Simulation summary

Ba2 O9 V3 (P2$_{1}$, No. 4) (+2.25% [001] uniaxial strain) was studied in DFT-PBEsol, where its maximum local spin moment equals 0.716 Bohr magnetons, its strain energy per atom equals 2.115 meV per atom and its tension-positive uniaxial stress equals 2.123 GPa.